| crystal | space group | system | functional | remark | result |
|---|---|---|---|---|---|
| amorphous indium-zinc oxide (1:3 In:Zn) | - | In atom (with a share of the trapped electrons; neighbours O at 2.20, 2.28, 2.29, 2.30 and 2.47 Å; nearest metal Zn at 2.68 Å; 2.16 Å from the defect) at an O vacancy holding one H (charge -1; as H on metal; the missing O was bonded to 1 In and 3 Zn; nearest metals Zn at 1.9 Å, Zn at 2.0 Å, Zn at 2.1 Å, In at 2.2 Å and Zn at 3.1 Å) | HSE06 ΔSCF on r2SCAN geometries | not checked against measurements; a learned potential made the glass; it may ionize in a larger cell; metals trap two of the electrons, and in HSE06 such forms are almost never as stable as charge +1; without the cell's charged background, about 0.2 eV higher per unit of positive charge | core-level In 3d binding-energy shift (relative to its element's mean in the defect-free film) -0.74 eV |
| reactant complex of the gas-phase ligand exchange MoOF4 + Al(N(CH3)2)3 → MoO(N(CH3)2)F3 + Al(N(CH3)2)2F | - | singlet | ωB97M-V//ωB97X-D3(BJ) | not checked against measurements | enthalpy at 298 K relative to the separated reactants -98.3 kJ/mol |
| Si–O bond-breaking reaction of HF with the gallium silicate cluster Si(OH)3-OGa(OH)2(H2O) in water | - | 3 further explicit waters, etchant at 1 mol/L, an alternative to the lowest path found, associative path | LC-ωPBE-D3(BJ)/SMD//B3LYP-D4 | this method missed its lab check; the metal has fewer neighbors than in many solids, so may react far more easily than its film; the metal may hold too few waters; forms with a further bridge, which can be much lower, were left out | Gibbs energy barrier at 25 °C (largest rise from the reactants or any minimum reached first) 58.0 kJ/mol |
| diamond cubic Si | Fd-3m | Bi on Si's site, charge 0, spin 1/2, about Td symmetry, nucleus: Si with 4 Si at 2.36 Å, 6.67 Å from the atom with the most spin, mean of 4 alike | PBEsol on HSE06 geometries | the cell is far too small for this state; the isotropic part lacks core polarization | isotropic ²⁹Si hyperfine coupling a -5.64 MHz; axial ²⁹Si hyperfine coupling b (A∥ = a + 2b) -0.12 MHz |
| amorphous Al2O3 with 7.2 OH per nm² | - | N atom (bonded to 2 C and Mo) of intact adsorbed Mo(NtBu)2(NMe2)2, coverage 0.45 per nm² | HSE06 ΔSCF on r2SCAN+rVV10 geometries | not checked against measurements; one small patch, and a learned potential made the glass; the surface is metastable, as it has a lower form; at best metastable, as a reacted form is lower; a bond of the surface opens | core-level N 1s binding-energy shift (relative to N bonded to 2 C and Mo in gaseous Mo(NtBu)2(NMe2)2) 0.56 eV |
| Ta | No. 229 | interstitial C at the ⟨100⟩ edge dislocation, Burgers vector ⟨100⟩, line along ⟨011⟩, glide plane (011), one defect per 9.3 Å of line | PBEsol | - | distance from C to its nearest atom (at the core) 2.18 Å; Löwdin charge of C (at the core) -0.70 e; distance of its best site from the core's centre 1.3 Å; excess Voronoi volume of its best site in the clean core 12.6 % |
| TaB2 | No. 191 | palladium diffusion via vacancies, on Ta's site, paired with a vacancy of Ta | r2SCAN | this method missed its lab check; the ideal crystal is unstable in this method | activation energy of diffusion at a fixed vacancy concentration 4.99 eV |
| formation of H2O and GeHCl(SiH3)2 from HCl and GeH(OH)(SiH3)2 in aqueous solution | - | undissociated molecules at 1 mol/L in pure water, no explicit solvent | ωB97M-V/SMD//B3LYP-D4 | checked against only a few measurements | Gibbs energy of reaction at 25 °C -58.5 kJ/mol; electronic energy of reaction -73.1 kJ/mol |
| β-Si3N4 | No. 176 | silicon–aluminum defect pair (SiN–AlSi), in its lowest form at each charge | DD-r2SCAN | the pair may not be bound; not checked against measurements | lowest principal value of the elastic dipole (positive if it expands the crystal) (charge 0) 13.5 eV; middle principal value of the elastic dipole (positive if it expands the crystal) (charge 0) 37.3 eV; highest principal value of the elastic dipole (positive if it expands the crystal) (charge 0) 42.2 eV |
| gas-phase dissociation AsMe2(NiPr2)⁺ → AsMe2 + NiPr2⁺ (rearranged) | - | - | ωB97M-V//ωB97X-D3(BJ) | not checked against measurements; the ion is at best metastable | dissociation energy at 0 K -0.18 eV |
| the third transition state in the aqueous cleavage of the Si-H bond of Si(SiH3)F2-H (a cluster model of silicon) by OH⁻ with N(CH3)4⁺ | - | 3 further explicit waters, etchant at 1 mol/L, its parts already together, associative path; at this point: 2 H transfers | B3LYP-D4/C-PCM | - | Si-H distance (bond to the leaving group) 5.231 Å; magnitude of the imaginary frequency 1186 cm-1 |
| the gas-phase dissociative electron attachment e⁻ + MgCp(SiH3) → Mg(SiH3)⁻ + Cp | - | - | ωB97M-V//ωB97X-D3(BJ) | not checked against measurements | thermochemical threshold energy at 0 K 2.38 eV |